Calculations on a C atom (in a molecule with no bond to the surface; bonded to 3 H and Si; one of 2 alike) of intact adsorbed SiMe2(NMe2)2 on α-cristobalite SiO2(101) with 4.9 Q³ silanols/nm² (adsorbate coverage of 0.61 per nm²) with r2SCAN on r2SCAN+rVV10 geometries yield a ground-state q_Bader(C) of -0.70 e, a q_Bader(C) with the core hole (hole charge included) of -1.39 e and an adsorbate Bader electron gain in the core-hole state (overstates charge transfer) of 0.04.